First-principles data

## •Si≡N3 defect near the interface of Si₃N₄ on polar-face Al₀.₂₅Ga₀.₇₅N, 5.1 Å into the amorphous Si3N4 from interface 2, the N face, (000-1), of Al0.25Ga0.75N against Si3N4, total charge 0, reaction: among the atoms of Si-H + NH3, a step that breaks Si-H, Si-H and N-H and forms Si-H, Si-H and H-N
r²SCAN results
remark: one path at one site in one model; not checked against measurements
energy of the initial state relative to the neutral passivated site alone and NH3 in the gas: 0.53 eV
energy of the final state relative to the neutral passivated site alone and NH3 in the gas: 0.53 eV